Calculated properties

Rb2TiBrCl5 in I4mm, +1.5% uniaxial strain along [110] by r²SCAN → energy relative to the unstrained structure 0.188 meV atom⁻¹, stress along the uniaxial loading direction (positive for tension) 0.225 GPa
Bi1 C2 Pb3 Y8 in Amm2, no. 38 by PBEsol → density of electronic states g(E) within roughly 0.4 eV on either side of the Fermi level 0.457 states/eV per atom, Voigt–Reuss–Hill shear modulus 37.08 GPa, Hill Young's modulus E<sub>H</sub> 94.30 GPa, isotropic Poisson ratio (VRH) 0.272, aggregate compressional wave velocity V<sub>P</sub> 4.050 km/s, transverse elastic wave velocity in the polycrystal 2.268 km/s
vanadium thallium fluoride VTl<sub>2</sub>F<sub>4</sub> in I4/mmm, no. 139, (110) in-plane biaxial strain of -3% by PBEsol+DMFT → largest local d moment surviving at long times in the paramagnet 2.956 μ_B, maximum equal-time d-shell moment 2.997 μ_B
intermetallic SrAg<sub>3</sub>Al<sub>2</sub> in P6/mmm, no. 191 by HSE06 → bulk elastic modulus 66 GPa